Simulation summary

r2SCAN gives Ti3TaAl2 (P-3m1, no. 164) a L* of 78, a CIE 1976 a* coordinate of 1, a b* coordinate in CIELAB colour space of 1 and a C*_ab of 1.
r2SCAN gives Ba3Mg4In2 (C2/m, no. 12) a L* of 75, a CIE 1976 a* coordinate of 6, a b* coordinate in CIELAB colour space of -2 and a C*_ab of 6.
r2SCAN gives Mn2Pd3Pt (Cmmm) a L* of 82, a CIE 1976 a* coordinate of 0.00, a b* coordinate in CIELAB colour space of -1 and a C*_ab of 1.
r2SCAN predicts that CaRhZn11 (C2/m) has a L* of 85, a CIE 1976 a* coordinate of 1, a b* coordinate in CIELAB colour space of 4 and a C*_ab of 4.
r2SCAN gives Pd5Si (C2/m) a L* of 80, a CIE 1976 a* coordinate of 1, a b* coordinate in CIELAB colour space of 5 and a C*_ab of 5.
r2SCAN gives Pd3Ge (Pnma, no. 62) a L* of 80, a CIE 1976 a* coordinate of 0.00, a b* coordinate in CIELAB colour space of 5 and a C*_ab of 5.
r2SCAN predicts that TiVCr (I4mm, no. 107) has a L* of 77, a CIE 1976 a* coordinate of 2, a b* coordinate in CIELAB colour space of 1 and a C*_ab of 2.
r2SCAN gives LaYPd4Ga2 (P-6m2, no. 187) a L* of 70, a CIE 1976 a* coordinate of 19, a b* coordinate in CIELAB colour space of 3 and a C*_ab of 19.
r²SCAN+rVV10 gives Rb3Ag2HgCl9 (P-3m1, no. 164) a L* of 18, a CIE 1976 a* coordinate of 9, a b* coordinate in CIELAB colour space of -8 and a C*_ab of 12.
r2SCAN predicts that Ca2ZnIn3 (Pmm2) has a L* of 83, a CIE 1976 a* coordinate of 1, a b* coordinate in CIELAB colour space of 11 and a C*_ab of 11.
r2SCAN gives BaPd2Al2 (I4/mmm, no. 139) a L* of 88, a CIE 1976 a* coordinate of -3, a b* coordinate in CIELAB colour space of 11 and a C*_ab of 12.
r2SCAN gives Y2Ir4CuGe3 (P-4m2, no. 115) a L* of 77, a CIE 1976 a* coordinate of 5, a b* coordinate in CIELAB colour space of 2 and a C*_ab of 6.